Simulation summary

At the hybrid DFT (HSE06) level, GaAl₂Ir₃Sr₃Ba₃ (No. 8) (+1.6% [010] uniaxial strain, lateral dimensions fixed) shows a calculated band gap of 0.00 eV.

At the mBEEF level, C2F6Se (P21/m) shows a calculated band gap of 3.37 eV.

At the GW (G0W0 from HSE06) level, V₂LiNaSe₃S (No. 12) ((001) biaxial strain, ε = +3%) shows a calculated band gap of 0.83 eV.

At the optB86b-vdW level, Ni₅Fe₂Cr (No. 139) ((001) biaxial strain, ε = -3%) (remark: doubtful) shows a calculated band gap of 0.00 eV.